{"compound": "2H-CuCrO2", "system": "temperature: 300", "method": "HSE06", "share of the heat-carrying phonons' scattering that is by four-phonon collisions at 300 K by the Boltzmann equation in HSE06 [%]": 9.6, "free path beyond which half of the heat is carried at 300 K by the Boltzmann equation in HSE06 [nm]": 186.5}
{"compound": "BiMnCrO5", "space_group": "Pbam", "method": "r2SCAN+U", "remark": "the magnetic order is undecided", "net moment [μB/atom]": 0.75}